Calculated properties

V5Mo2 [C2/m], (100) surface, 13.4 Å film / HSE06 hybrid DFT / E_vac − EF: 3.87 eV